First-principles data

compound	case	theory	remark	ΔE_def of the adsorbate [eV]	E_int between the deformed adsorbate and surface [eV]
RuCp2 adsorbed on bare β-Si3N4(0001)	molecularly adsorbed at 0.67 per nm²	r2SCAN+rVV10	partly dissociated, with a bond stretched by over 18%; the surface is metastable, as it has a lower form	6.77	-12.06